GGA-PBEsol gives Al5MoRh4 in P4/mmm a compression modulus of 204 GPa.

GGA-PBEsol gives RbKSnCl6 in I-4 a compression modulus of 12 GPa.

SevenNet-0+D3(BJ) (machine-learned potential) gives Sr2SI2 in R-3m a compression modulus of 19 GPa.

GGA-PBEsol gives YIrIn in C2/m (constrained to the YCoIn lattice) a compression modulus of 115 GPa.

r²SCAN gives PtGe4 in P3_121 a compression modulus of 103 GPa.

PET-OMat-S (machine-learned potential) predicts that Rh8Cu in I4/mmm has a compression modulus of 226 GPa.

SevenNet-0 (machine-learned potential) gives BaLuO6I in P312 a compression modulus of 70 GPa.

PET-OMAD-S (machine-learned potential) predicts that AgGaClBr3 in P1 has a compression modulus of 6 GPa.